DFT results

bare Co(0001) surface, ordered monolayer of the thiol C11H22S (R-SH → RS* + ½ H2, R = undec-10-enyl), 5.44 molecules per nm², 2 per cell
functional: BEEF-vdW on rev-vdW-DF2 geometries
remark: not checked against measurements; uncertain by about 0.2 μB
m<sub>spin</sub>(coated FM slab) − m<sub>spin</sub>(uncoated FM slab): -0.4 μB per molecule

cubic BAs, missing As atom, net spin 1 μB at charge 0 and 0 μB at charge -1
functional: HSE06
remark: the same atoms are lower as another defect; the spin is unsure; may be a broken-symmetry spin state; such values missed their lab check
spectral width of the emission at T = 0 K (e⁻ capture, initial q = 0): 0.10 eV
photoluminescence linewidth at 0 K for recombination of a valence-band hole with the defect in charge state -1: 0.10 eV

bare W(110), C atom (in C8H23N4Zr; bonded to H and N, and to 3 W of the surface) of reacted Zr(NMe2)4 (split into C8H23N4Zr (on W) and H (on W)), coverage 0.88 per nm²
functional: r2SCAN ΔSCF on r2SCAN+rVV10 geometries
remark: not checked against measurements; other products may be lower
core-level C 1s binding-energy shift (relative to C bonded to 3 H and N in gaseous Zr(NMe2)4, a mean over 8 such atoms, after adding the adsorbate-free surface's work function): -1.70 eV
initial-state part of the C 1s shift (relative to C bonded to 3 H and N in gaseous Zr(NMe2)4, a mean over 8 such atoms, after adding the adsorbate-free surface's work function): 2.04 eV
final-state (screening) part of the C 1s shift (relative to C bonded to 3 H and N in gaseous Zr(NMe2)4, a mean over 8 such atoms, after adding the adsorbate-free surface's work function): -3.74 eV

IrAl in Pm-3m, V migration by the vacancy mechanism, on Al's site, paired with a vacancy of Al
functional: optB86b-vdW on r2SCAN geometries
remark: the same calculation in r2SCAN missed its lab check
activation energy of diffusion at a fixed vacancy concentration: 3.17 eV

Ca-Ge co-doped wurtzite GaN with 4.17% Ca and 4.17% Ge on the cation sites, stress-free, one quasi-random Ga44Ca2Ge2N48 cell
functional: HSE06
remark: not checked against measurements
ε<sub>11</sub>^S (static, ⊥ c): 9.44
clamped static relative permittivity along the c axis: 10.46

amorphous In-Ga-Zn oxide (In:Ga:Zn = 1:1:2), O atom (bonded to 1 Ga and 2 Zn; to 1 In, 1 Ga and 1 Zn without the defect; 2.45 Å from the defect) at an O vacancy (charge 0; the missing O was bonded to 1 In and 2 Zn; nearest metals Zn at 1.9 Å, Zn at 2.0 Å, Ga at 2.7 Å, In at 2.7 Å and Zn at 3.5 Å)
functional: LAK on r2SCAN geometries
remark: such values missed their lab check; a learned potential made the glass
¹⁷O quadrupolar coupling constant C_Q: 5.31 MHz

SiCl<sub>4</sub> adsorbate on a tetragonal WSi<sub>2</sub>(112) slab with Si termination and a pre-existing W adlayer of 18.5 atoms nm⁻², 1.24 nm² cell
functional: r2SCAN+rVV10//rev-vdW-DF2
remark: the same calculation in rev-vdW-DF2 missed its lab check on clean surfaces; an adsorbed state may be short-lived; it may split as it lands; the layer is metastable; it binds differently on the clean surface
adsorption energy difference from the bare surface (positive if weaker): -1.10 eV

initially bare β-Si3N4(10-10), after adsorbing 3.0 H per nm², reaction 1/2 H2(g) → H(surface), 1.32 nm² cell
functional: HSE06//r2SCAN+rVV10
remark: not checked against measurements; a rebuilt layer, which a real surface needn't reach
mean energy change of the reaction on going from zero to this coverage: -1.71 eV
interval-averaged reaction energy (coverage from 1.5/nm² to the current coverage): -1.76 eV